Calculated properties

Compound	Space group	Theory	Remark	Highest zone-center phonon [cm⁻¹]
Ti2V2Au	I4/mmm	DFT-PBEsol	without LO-TO splitting	297
Cu₄Zn₂Sn₂Se₇S	P1, no. 1	DFT-PBEsol	without LO-TO splitting	304